Simulation summary

ZnPbSi (space group F-43m) | PBEsol | V/N: 23.0 A^3/atom
Hf2MnRh (space group Fm-3m), (110) surface, 9.0 Å film | PBEsol | work function Φ: 4.26 eV
Li2TlMnBr6 (space group P-1), (100) surface, 5.2 Å film | LDA | largest local magnetic moment (spin contribution): 3.693 μB
Co3Ni(100) surface (space group #139), thickness t = 3.5 Å | HSE06 (remark: doubtful: it includes the strain energy of another functional's geometry) | surface energy: 1.86 J m-2
CoRu2(11-20) surface (space group #187), thickness t = 4.0 Å | HSEsol | work function Φ: 4.31 eV
AgNaO7Te2 (space group #74) | PBEsol | electronic density of states near the Fermi level (within about 0.4 eV): 0.177 states/eV per atom | energy of mixing ΔE_mix (reference states: Ag2Te2O7 and Na2Te2O7, both in space group Imma): -4.149 meV/atom
Ba2Nb5O9 (space group P4/mmm), Cd substituting for Nb (5-fold site), 1 in 10 | r2SCAN | ΔE_sub: 2.93 eV
CoS6Ti3(11-20) surface (space group #148), thickness t = 11.5 Å | MVS | work function Φ: 5.53 eV
NbSn2(001) surface (space group #139), thickness t = 18.5 Å | HSEsol | work function Φ: 3.93 eV
CrPt5(110) surface (space group #123), thickness t = 3.8 Å | r2SCAN (remark: doubtful) | work function Φ: 5.49 eV
ordered Hf0.5Zr0.5C (space group #164), neutral Zr monovacancy (site 1 of 2), 36 atoms per supercell, pure elements as reference | PBEsol | formation enthalpy: 9.75 eV
IrCoCuAl, (110) film, about 8 Å thick | HSE03 | computed energy band gap: 0.00 eV